Computed values

crystal  space group  system  theory  remark  result
BiNiLa  #194  -  DFT-HSE06  -  electronic DOS in a window of about ±0.4 eV centered on the Fermi energy 0.336 states/eV per atom
CuCo3LaC  #191  point defect N_C, 1 in 6  DFT-r2SCAN  -  electronic DOS in a window of about ±0.4 eV centered on the Fermi energy 0.690 states/eV per atom
Al6Cu2NiPt  #8  point defect Ir_Pt, 1 in 4  r2SCAN+rVV10  -  electronic DOS in a window of about ±0.4 eV centered on the Fermi energy 0.210 states/eV per atom
Cu8Ag8PO11  #21  -  DFT (LDA)  -  electronic DOS in a window of about ±0.4 eV centered on the Fermi energy 0.319 states/eV per atom
Al4Cu2Ir2Ru  #5  point defect Au_Ru, 1 in 4  DFT (LDA)  -  electronic DOS in a window of about ±0.4 eV centered on the Fermi energy 0.586 states/eV per atom
Rh3PtTe8  C2/m  neutral Rh-on-Te antisite (site 1 of 3), 36-atom cell  r2SCAN+SOC  -  electronic DOS in a window of about ±0.4 eV centered on the Fermi energy 0.511 states/eV per atom
Ti3Nb2CN4  I4mm  -  DFT-HSE06  -  electronic DOS in a window of about ±0.4 eV centered on the Fermi energy 0.310 states/eV per atom
GaZn2Ir3  #65  -  DFT-PBEsol  -  electronic DOS in a window of about ±0.4 eV centered on the Fermi energy 0.490 states/eV per atom
Mg15Si  #187  point defect V_Mg^0 (site 4 of 5), 48-atom cell  OFR2  -  electronic DOS in a window of about ±0.4 eV centered on the Fermi energy 0.397 states/eV per atom
A15 SnMo3  #223  point defect Pt_Mo, 1 in 24  DFT-HSE06  -  electronic DOS in a window of about ±0.4 eV centered on the Fermi energy 0.476 states/eV per atom
V2Ta4C3  #156  point defect Hf_Ta (site 3 of 4), 1 in 16  r2SCAN-L  -  electronic DOS in a window of about ±0.4 eV centered on the Fermi energy 0.426 states/eV per atom
Au  Fm-3m  Ir substituting for Au, 1 in 27  optPBE-vdW  doubtful  electronic DOS in a window of about ±0.4 eV centered on the Fermi energy 0.318 states/eV per atom
In2Rh3Ti  #123  -  DFT-r2SCAN  -  electronic DOS in a window of about ±0.4 eV centered on the Fermi energy 0.512 states/eV per atom
AuV2S4  #44  point defect Vac_S^0 (4-fold site), 35-atom cell  DFT-r2SCAN  doubtful  electronic DOS in a window of about ±0.4 eV centered on the Fermi energy 0.312 states/eV per atom; spin polarization near EF -23.96 %; net magnetic moment of the simulation cell (spin only) 4.926 μ_B; largest on-site spin moment 1.070 μ_B
Hf2Ta6Si3Ge  C2  -  DFT-PBEsol  -  electronic DOS in a window of about ±0.4 eV centered on the Fermi energy 0.560 states/eV per atom; energy relative to the composition-weighted average of HfTa3Si2 and HfTa3Ge2 in their Fmm2 forms 0.463 meV atom⁻¹
aluminum (Al)  #139  point defect In_Al, 1 in 36  HLE17  -  electronic DOS in a window of about ±0.4 eV centered on the Fermi energy 0.386 states/eV per atom